r2SCAN+rVV10 run on a free-standing (10-11) film of 2 cation layers cut from hexagonal (P-3m1) La2O3, indexed on a 3.9 × 3.9 × 6.1 Å cell, bare (remark: not checked against measurements; the film left that phase as it relaxed, and what it became depends on the search) finished: excess normal force per unit width per face along the 3.93 Å cell edge (positive in tension) = 1.81 N/m, excess stress per surface transverse to the 3.93 Å cell edge (positive values tensile) = 0.97 N/m, excess shear stress per face along the 3.93 Å cell edge (absolute value) = 0.01 N/m